- α-cristobalite SiO2(101) surface with 4.9 single silanol groups per nm², band of the Si-O stretch of O bonded to Hf and Si (mixed with the Hf-O stretch of O bonded to Hf and Si; one mode per cell) at the reacting site after the step O-HfCl3* + H → O-HfCl2* + HCl (earlier: HfCl4 binds at O-H and loses Cl as HCl), 1.6 nm² supercell: PBEsol (remark: the product may have lower forms) d_avg of the bonds involved in the stretching mode 1.619 Å
- vapor-phase oxidative addition (OA) step RhCl(CO) + H2S → RhH(SH)Cl(CO): CCSD(T)//ωB97X-D3(BJ) (remark: the same calculation in ωB97M-V missed its lab check on activation energies; its basis overbinds saddles with such heavy atoms, so the barrier is probably too low) activation enthalpy ΔH‡ at 298 K for the triplet pathway from isolated reactants 25.7 kJ/mol